Calculated properties

the TaI<sub>5</sub>·CH<sub>3</sub>CH(CH<sub>3</sub>)OH adduct preceding gas-phase protolysis to Ta(CH<sub>3</sub>CH(CH<sub>3</sub>)O)I4 and HI (singlet spin state) was studied in ωB97X-D3(BJ), where its molar entropy at 298 K and 1 bar referenced to the isolated reactants equals -168.6 J/(mol K) and its sum of Hirshfeld charges on the atoms of the first reactant equals -0.21 e.
Within ωB97X-D3(BJ), the product complex of the gas-phase protolysis Pt(CH3)3Cp + CH3OH → Pt(CH3O)(CH3)3 + CpH (singlet spin state) is found to have a molar entropy at 298 K and 1 bar referenced to the isolated reactants of -180.6 J/(mol K) and a sum of Hirshfeld charges on the atoms of the first reactant of 0.26 e.
the HfI<sub>4</sub>···SiCl<sub>3</sub> pre-reaction complex for gas-phase abstraction leading to HfI<sub>3</sub> + SiCl<sub>3</sub>I (doublet state) was studied in ωB97X-D3(BJ), where its molar entropy at 298 K and 1 bar referenced to the isolated reactants equals -172.5 J/(mol K), its length of the additional Hf-Si bond between the two reactants equals 3.01 Å, its Hf-Si Mayer bond order (extra bond between the reactants) equals 0.30, its sum of Hirshfeld charges on the atoms of the first reactant equals 0.06 e and its total spin population on the atoms of the first reactant equals 0.43.
the gas-phase Nb(CH<sub>3</sub>O)<sub>5</sub> + Zn(C<sub>2</sub>H<sub>5</sub>)<sub>2</sub> ligand-exchange product complex before dissociation into Nb(C<sub>2</sub>H<sub>5</sub>)(CH<sub>3</sub>O)<sub>4</sub> and Zn(C<sub>2</sub>H<sub>5</sub>)(CH<sub>3</sub>O) (singlet spin state) was studied in ωB97X-D3(BJ), where its molar entropy at 298 K and 1 bar referenced to the isolated reactants equals -218.2 J/(mol K), its d(O–Zn) of the shorter extra bond linking the two reactants equals 2.06 Å, its O–Zn Mayer bond order (shorter extra bond linking the reactants) equals 0.30, its O–Zn bond length for the longer additional bond between the two reactants equals 2.11 Å, its Mayer bond order of the longer additional O-Zn bond between the two reactants equals 0.26 and its sum of Hirshfeld charges on the atoms of the first reactant equals 0.00 e.
Within ωB97X-D3(BJ), the reactant complex of the gas-phase oxidative addition NbCp(CO)3 + H2O → NbHCp(OH)(CO)3 (singlet spin state) is found to have a molar entropy at 298 K and 1 bar referenced to the isolated reactants of -140.8 J/(mol K) and a sum of Hirshfeld charges on the atoms of the first reactant of -0.20 e.
Within ωB97X-D3(BJ), the reactant complex of the gas-phase ligand exchange Zr(N(CH3)2)4 + Al(CH3)3 → Zr(N(CH3)2)3(CH3) + Al(N(CH3)2)(CH3)2 (singlet spin state) is found to have a molar entropy at 298 K and 1 bar referenced to the isolated reactants of -233.3 J/(mol K), a length of the additional Zr-Al bond between the two reactants of 2.85 Å, a Zr-Al Mayer bond order (extra bond between the reactants) of 0.13, a length of the additional Zr-C bond between the two reactants of 2.87 Å, a Zr-C Mayer bond order (extra bond between the reactants) of 0.20 and a sum of Hirshfeld charges on the atoms of the first reactant of 0.10 e.
the pre-reaction complex of the gas-phase ligand exchange Nb(CH<sub>3</sub>)<sub>2</sub>Cl<sub>3</sub> + Al(CH<sub>3</sub>)<sub>3</sub> → Nb(CH<sub>3</sub>)<sub>3</sub>Cl<sub>2</sub> + Al(CH<sub>3</sub>)<sub>2</sub>Cl (singlet spin state) was studied in ωB97X-D3(BJ), where its molar entropy at 298 K and 1 bar referenced to the isolated reactants equals -161.3 J/(mol K) and its sum of Hirshfeld charges on the atoms of the first reactant equals 0.23 e.
the reactant complex of the gas-phase oxygen transfer Cu(acac) + N2O → CuO(acac) + N2 (singlet; acac: acetylacetonate) was studied in ωB97X-D3(BJ), where its molar entropy at 298 K and 1 bar referenced to the isolated reactants equals -135.3 J/(mol K), its d(Cu–N) of the shorter extra bond linking the two reactants equals 1.89 Å, its Cu–N Mayer bond order (shorter extra bond linking the reactants) equals 0.40, its Cu–N bond length for the longer additional bond between the two reactants equals 3.01 Å, its Mayer bond order of the longer additional Cu-N bond between the two reactants equals 0.12 and its sum of Hirshfeld charges on the atoms of the first reactant equals -0.05 e.
Within ωB97X-D3(BJ), the reactant complex of the gas-phase reaction MoH2Cp2 + Si(NH2)(OSiH3)3 → MoH(NHSi(OSiH3)3)Cp2 + H2 (singlet; second reactant: a molecular model of an amino group on oxide; surface modeled: silicon oxynitride) is found to have a molar entropy at 298 K and 1 bar referenced to the isolated reactants of -189.1 J/(mol K) and a sum of Hirshfeld charges on the atoms of the first reactant of 0.09 e.
the pre-reaction complex of the gas-phase insertion YCl<sub>3</sub> + SiF<sub>2</sub> → Y(SiClF<sub>2</sub>)Cl<sub>2</sub> (singlet spin state) was studied in ωB97X-D3(BJ), where its molar entropy at 298 K and 1 bar referenced to the isolated reactants equals -151.8 J/(mol K), its length of the additional Y-F bond between the two reactants equals 2.22 Å, its Y-F Mayer bond order (extra bond between the reactants) equals 0.34 and its sum of Hirshfeld charges on the atoms of the first reactant equals 0.02 e.
Within ωB97X-D3(BJ), the reactant complex of the gas-phase ligand exchange TaH2(CH3)Cl2 + AlH3 → TaH3Cl2 + AlH2(CH3) (singlet) is found to have a molar entropy at 298 K and 1 bar referenced to the isolated reactants of -155.5 J/(mol K), a length of the additional Ta-Al bond between the two reactants of 2.78 Å, a Ta-Al Mayer bond order (extra bond between the reactants) of 0.46, a length of the additional H-Al bond between the two reactants of 1.71 Å, a H-Al Mayer bond order (extra bond between the reactants) of 0.43 and a sum of Hirshfeld charges on the atoms of the first reactant of 0.05 e.
Within ωB97X-D3(BJ), the pre-reaction complex of the gas-phase ligand exchange NiCl<sub>2</sub> + AlH(CH<sub>3</sub>)<sub>2</sub> → NiHCl + Al(CH<sub>3</sub>)<sub>2</sub>Cl (triplet state) is found to have a molar entropy at 298 K and 1 bar referenced to the isolated reactants of -154.4 J/(mol K), a length of the additional Ni-Al bond between the two reactants of 2.65 Å, a Ni-Al Mayer bond order (extra bond between the reactants) of 0.17, a length of the additional Ni-C bond between the two reactants of 2.07 Å, a Ni-C Mayer bond order (extra bond between the reactants) of 0.65 and a sum of Hirshfeld charges on the atoms of the first reactant of -0.01 e.